Computed values

* CaRh₂GaSi (space group I4mm), Zn incorporated on the Si sublattice, 1 in 5: BEEF-vdW (remark: doubtful: it includes the strain energy of another functional's geometry) substitution energy 1.4 eV
* ZrNi₂Si₂ (space group I4/mmm), Ga incorporated on the Ni sublattice, 1 in 10: r²SCAN substitution energy 1.4 eV
* Mg2Cd4SSe5 (space group Pm), Sb substituting for Se (site 1 of 5), 1 in 10: DFT-LDA (remark: doubtful) substitution energy 2.8 eV
* TiP₂O₆F₂ (space group P3̄), Ge incorporated on the P sublattice, 1 in 6: r2SCAN+D3(BJ) substitution energy 5.1 eV
* ordered Ga₀.₇₅Al₀.₂₅P (space group I4̄2m), In incorporated on the Ga sublattice (site 2 of 2), 1 in 15: PBEsol+D3 (remark: doubtful: it includes the strain energy of another functional's geometry) substitution energy 0.5 eV
* VPt₂Se₄Te₂ (space group C2/m), I incorporated on the Te sublattice, 1 in 6: optB88-vdW (remark: doubtful: it includes the strain energy of another functional's geometry) substitution energy -0.7 eV
* hexagonal gallium sesquisulfide (space group P6₁), B incorporated on the Ga sublattice (site 2 of 2), 1 in 12: r²SCAN substitution energy 1.3 eV
* Fe3Si (space group Fm-3m), Ir substituting for Si, 1 in 8: r2SCAN+rVV10 substitution energy 0.8 eV
* La2AlSi (space group Pmc21), Pb substituting for Si, 1 in 8: r2SCAN+SOC (remark: doubtful: it includes the strain energy of another functional's geometry) substitution energy 0.2 eV
* YVO4 (space group I41/amd), Ga substituting for V, 1 in 8: HSE (remark: doubtful: it includes the strain energy of another functional's geometry) substitution energy 8.5 eV
* ordered Cs₀.₅Rb₀.₅H (space group P4/mmm), Ba incorporated on the Cs sublattice, 1 in 8: r2SCAN+rVV10 (remark: doubtful: it includes the strain energy of another functional's geometry) substitution energy 0.9 eV
* Ga5Al3As8 (space group P-4m2), Te substituting for As (next to 1 Al and 3 Ga), 1 in 32: PET-OMAD-S (machine-learned potential) substitution energy 0.1 eV
* Mn2CoAl (space group F-43m), In substituting for Co, 1 in 8: PET-OMat-S (machine-learned potential) substitution energy 2.5 eV
* PdIn (space group Pm-3m), Mn substituting for Pd, 1 in 16: r2SCAN+rVV10 substitution energy 1.4 eV
* As₂Se₃ (arsenic selenide) (space group C2/m), Cu incorporated on the As sublattice (6-fold site), 1 in 12: r²SCAN (remark: doubtful: it includes the strain energy of another functional's geometry) substitution energy 0.7 eV
* Mg₄RhCu₃ (space group P4/mmm), Fe incorporated on the Rh sublattice, 1 in 4: AM05 (remark: doubtful: it includes the strain energy of another functional's geometry) substitution energy 2.0 eV
* Mg₂GeO₄ (magnesium orthogermanate) (space group Fd3̄m), Lu incorporated on the Mg sublattice, 1 in 8: GGA-PBEsol substitution energy 0.3 eV
* GaAl5As4Sb2 (space group P2), Be substituting for Al (site 1 of 3), 1 in 10: r2SCAN+SOC (remark: doubtful: it includes the strain energy of another functional's geometry) substitution energy 1.3 eV
* NbCu₂ (space group P6/mmm), Mo incorporated on the Nb sublattice, 1 in 12: DFT-LDA (remark: doubtful: it includes the strain energy of another functional's geometry) substitution energy 0.8 eV
* stannite Cu2CdGeSe4 (space group I-42m), Ta substituting for Cd, 1 in 4: r²SCAN substitution energy 1.5 eV
* Zr₄Ru₇Si₆ (space group Im3̄m), Hf incorporated on the Zr sublattice, 1 in 8: HSE (remark: doubtful: it includes the strain energy of another functional's geometry) substitution energy 0.1 eV
* AlPS₃Se (space group P1), Cl incorporated on the S sublattice (site 2 of 3), 1 in 18: HSE substitution energy 0.2 eV
* Ca₄IrO₆ (space group R3̄c), Rh incorporated on the Ir sublattice, 1 in 4: PET-OMat-S (machine-learned potential) substitution energy -0.4 eV
* Cs₂MgSnTe₄ (space group I4̄2m), Rb incorporated on the Cs sublattice, 1 in 8: HSE substitution energy 0.1 eV
* rock-salt magnesium selenide, Au incorporated on the Mg sublattice, 1 in 16: PET-OMAD-S (machine-learned potential) substitution energy 3.7 eV
* ZrNbMn2 (space group Fm-3m), W substituting for Nb, 1 in 8: PET-OMat-S (machine-learned potential) substitution energy 0.1 eV
* La₄Si₂Sb (space group I4̄2d), Ge incorporated on the Si sublattice, 1 in 8: r2SCAN+SOC substitution energy -0.5 eV
* V₂P (divanadium phosphide) (space group Pnma), Mo incorporated on the vanadium sublattice (13-fold site), 1 in 16: GGA-PBEsol substitution energy 0.6 eV
* TiTaC₂ (space group I4₁/amd), Si incorporated on the C sublattice, 1 in 16: DFT-LDA (remark: doubtful: it includes the strain energy of another functional's geometry) substitution energy 3.7 eV
* HfV₃Al₂C₂ (space group P3m1), Mo incorporated on the vanadium sublattice (site 3 of 3), 1 in 12: AM05 (remark: doubtful: it includes the strain energy of another functional's geometry) substitution energy 0.4 eV
* A15 trimolybdenum silicide (space group Pm3̄n), Ga incorporated on the Mo sublattice, 1 in 24: GGA-PBEsol substitution energy 1.6 eV
* MgHf₂C (space group R3m), Si incorporated on the C sublattice, 1 in 7: r²SCAN substitution energy 2.7 eV